{"compound": "tetragonal Rh1 V1", "space_group": "P4/mmm", "system": "uniaxial ε_[100] = +2%, ε_⊥ = 0", "method": "PET-OMat-S (machine-learned potential)", "energy relative to the unstrained structure [meV per atom]": 5.955, "applied uniaxial stress (σ > 0 for tension) [GPa]": 6.840}
{"compound": "rhombohedral Co4 Rh1 Ti3", "space_group": "R-3m", "method": "PBEsol", "compression modulus [GPa]": 214}